{"formula": "trigonal Ge₃SSeTe", "sg": "#156", "case": "neutral Se vacancy, 24-atom host supercell, chemical potentials taken from the elemental phases", "xc": "PET-OMat-S (machine-learned potential)", "E_form [eV]": 1.9}